DFT results

AsCd<sub>2</sub>Ge<sub>2</sub>P<sub>3</sub> [C2, no. 5], +1% axial strain in the [100] direction by hybrid DFT (HSE06) => a-axis lattice constant 12.49 Å, b-axis lattice constant 5.771 Å, cell length c 5.829 Å, density 4.801 g cm⁻³, avg. NN distance r<sub>NN</sub> 2.410 Å, shortest bond length from As to its first coordination sphere 2.430 Å